Simulation summary

Within DFT-r2SCAN, Ba2RuRhGe2 (space group P-4m2, tetragonal) (remark: doubtful: it relaxed to a cell whose proportions differ from the given one's by over 8%) is found to have a DOS within ~0.2 eV of EF of 0.820 states/eV per atom.

Within DFT-PBEsol, LiCu2VSe4 (space group P-42m, tetragonal) is found to have a heat of formation of -0.62 eV per atom.

Zn4SnSe5 (space group I4/mmm) was studied in r²SCAN+SOC, where its heat of formation equals -0.46 eV per atom.

Within DFT-PBEsol, YInSe2 (space group R-3m, rhombohedral) is found to have a Debye temperature from elastic constants of 235.5 K.

burnt lime (CaO) (space group P6_3/mmc, hexagonal) (under biaxial strain of -0.75% in the (0001) plane) was studied in PET-MAD-S 1.6 (machine-learned potential), where its strain energy equals 1.288 meV per atom and its mean in-plane stress (negative in compression) equals -2.018 GPa.

Within HSE06+D3(BJ), V2TiWS8 (space group Pmm2, orthorhombic) is found to have a cell volume per atom of 16.7 Å³ per atom.

MgIn2Te4 (space group I-42m) was studied in DFT-PBEsol, where its lowest ω_opt(Γ) (< 0 if imaginary) equals 46.38 cm⁻¹.

Within DFT-r2SCAN, Rb2NaLiSe2 (space group P-4m2) is found to have a cell volume per atom of 29.0 Å³ per atom.

Within DFT-r2SCAN, InGa2Zn (space group P4/mmm, tetragonal) is found to have a lowest ω_opt(Γ) (< 0 if imaginary) of -45.47 cm⁻¹.

CdHg2Mg2Te5 (space group R3m) was studied in DFT-r2SCAN, where its mass per unit volume equals 5.730 g/cc, its average distance from each atom to its closest neighbor equals 2.822 Å, its a-axis lattice constant equals 4.619 Å, its c-axis lattice parameter equals 56.47 Å and its ⟨d⟩ from the Mg site to its 4 NNs equals 2.809 Å.

Within DFT (LDA), Ba2SrBi2 (space group P-3m1, trigonal) is found to have a cell volume per atom of 41.8 Å³ per atom.

Within PET-OMat-S (machine-learned potential), NbMoSi2 (space group Imm2, orthorhombic) is found to have a Voigt–Reuss–Hill shear modulus of 65.95 GPa, a Hill Young's modulus EH of 175.8 GPa, an isotropic Poisson ratio (VRH) of 0.333, a longitudinal wave velocity of the polycrystalline aggregate of 6.447 km/s, a polycrystalline shear wave velocity of 3.229 km/s and a Debye temperature from elastic constants of 427.2 K.

Within DFT-HSE06, ordered Ba0.5Ca0.5F2 (space group I4_1/amd, tetragonal) (in the unit cell of SrCaF4) is found to have a calculated direct gap Eg,dir of 9.520 eV.

Within DFT-r2SCAN, RbTlS5 (space group Cm, monoclinic) is found to have a calculated band-gap energy of 1.66 eV.

BaCa5Si2O2 (space group Imm2, orthorhombic) was studied in PET-OMAD-S (machine-learned potential), where its bulk elastic modulus equals 56 GPa.

Cu3In (space group P63/mmc) was studied in MS-B86bl (remark: doubtful: it includes the strain energy of another functional's geometry), where its heat of formation equals -0.01 eV per atom.